Hf2MoN3 (space group P-6m2, hexagonal)
functional: HSE
density of states within about 0.4 eV of the Fermi energy: 0.385 states/eV per atom

CsTaP2O8 (space group C2/m, monoclinic), P(i)^{×} defect, 48-atom simulation cell
functional: GGA-PBEsol
computed largest energy gap near the Fermi level: 1.267 eV
computed highest occupied to lowest unoccupied eigenvalue gap: 0.843 eV

Rb2AgAuH6 (space group I4/mmm, tetragonal)
functional: MS-PBEl
remark: doubtful: it includes the strain energy of another functional's geometry
E_f: -0.11 eV atom⁻¹

(100)-oriented Ni2CuIn surface (space group I4/mmm, tetragonal), 7.7 Å thin film
functional: optB88-vdW
work function φ: 4.44 eV

NbCrN (space group P4/nmm, tetragonal), v(N)^{×} defect, 24-atom cell, μi = μi(pure element)
functional: BLYP
remark: doubtful: it includes the strain energy of another functional's geometry
defect formation enthalpy ΔHf: 1.77 eV

In6NP3As2 (space group Pm, monoclinic), In(P)^{×} defect (site 1 of 3), 24-atom simulation cell
functional: GGA-PBEsol
computed highest occupied to lowest unoccupied eigenvalue gap: 0.000 eV

(110)-oriented anatase HfO2 surface, 4.2 Å thin film
functional: r²SCAN
surface formation energy: 2.14 J/m2

(001)-oriented SrPtIn surface (space group P213, cubic), 7.0 Å thin film
functional: DFT-LDA
remark: doubtful: it includes the strain energy of another functional's geometry
surface formation energy: 0.90 J/m2

CsCl-type NpAs (space group Pm-3m)
functional: LDA+SOC
magnetic moment: 1.68 Bohr magnetons per atom

Eu2OI2 (space group Ibam, orthorhombic), Cl(O) defect, 1 out of 6
functional: r²SCAN
remark: doubtful: it includes the strain energy of another functional's geometry
substitution energy: 2.68 eV

(100)-oriented CaAuCuGe2 surface (space group I-4m2, tetragonal), 4.2 Å thin film
functional: r²SCAN+SOC
remark: doubtful: it includes the strain energy of another functional's geometry
surface formation energy: 0.90 J/m2

Y4AsSe3 (space group Pm-3m), Te substituting for Se, 1 in 12
functional: PET-MAD-S 1.6 (machine-learned potential)
substitution energy: 1.24 eV

TiVN (space group P4/nmm, tetragonal)
functional: HSE
computed electronic band gap: 0.00 eV

GaAlBAs3 (space group Cm), (010) surface, 3.8 Å film
functional: WC
computed direct band gap: 1.770 eV

(110)-oriented HfCu2 surface (space group I4/mmm, tetragonal), 9.2 Å thin film
functional: DFT-LDA
density of states within about 0.2 eV of the Fermi energy: 0.471 states/eV per atom

Ba6Au2Al (space group Fmmm, orthorhombic)
functional: r²SCAN
atomic volume: 43.3 A^3/atom